Computed values

formula; system; functional; remark; result
SiO2(101) (α-cristobalite, 4.9 single silanols/nm²); band of the symmetric C-H stretch of CH3 bonded to N (4 modes per cell) at the reacting site after the step O-SiMe3* + ZrCp(NMe2)3 → O-Zr(C5H5)(NMe2)2* + SiMe3(NMe2) (earlier: SiMe3(NMe2) binds at O-H and loses NMe2 as HNMe2), computational cell 1.6 nm² in area; r2SCAN+rVV10; "such values missed their lab check in r2SCAN+rVV10; the product may have lower forms"; "harmonic wavenumber of the lowest mode in the band 2944 cm⁻¹; ν̃_harm of the band's highest-wavenumber component 2952 cm⁻¹"
decomposition of adsorbed Hf(NH3)F2 to adsorbed HfF2 and adsorbed NH3 on Hf/N-terminated HfN(100); -; rev-vdW-DF2; this method missed its lab check; forward barrier E_a,fwd, referenced to the adsorbed reactant 0.92 eV
β-Si3N4(0001) with 6.0 NH2 and 6.0 NH per nm²; band of the scissor of NH2 bonded to Hf and Si (one mode per cell) at the reacting site before the step N-Hf(NH2)(NMe2)2* + NH3 → N-Hf(NH2)2(NMe2)* + HNMe2 (earlier: Hf(NMe2)4 binds at N-H and loses NMe2 as HNMe2, then NH3 replaces the grafted group's NMe2 with NH2, releasing HNMe2), 1.5 nm² cell; PBEsol; "not checked against measurements; rough, from few k-points"; IR intensity per cell summed over both in-plane directions 70 km/mol
a-SiOC (9 at.% C, H-free, Si42C10O64 supercell); reaction Si-O + CH3OH → Si-OCH3 + H-O of one molecule with one Si-O bond, site selected as typical, Si–O distance 1.63 Å, first shell of 4 O for the attacked Si and 2 Si for the leaving O, Si–O–Si = 134°; r2SCAN+rVV10; "this method missed its lab check on reaction energies; the glass is a bond-switching model"; net reaction energy E_rxn (reference: molecule in vacuum and empty glass matrix, negative values favorable) 0.76 eV